Computed values

Q: What does HSE06+SOC give for electrons in the conduction band of rhombohedral tin triphosphide (SnP<sub>3</sub>) [R-3m]?
A: The thermopower S with 1e+18 carriers/cm³ at 300 K is 2 μV K⁻¹, the thermopower S with 1e+19 carriers/cm³ at 300 K is 2 μV K⁻¹, the thermopower S with 1e+20 carriers/cm³ at 300 K is 3 μV K⁻¹ and the thermopower S with 1e+21 carriers/cm³ at 300 K is 4 μV K⁻¹.